First-principles data

Within r²SCAN+rVV10, rock-salt ZnO doped with 8.33 at.% Sr (cation basis) (fully relaxed, single Zn44Sr4O48 SQS) (remark: the same calculation in HSE06 missed its lab check) is found to have a computed VBM–CBM gap (counting any defect levels) of 1.7 eV.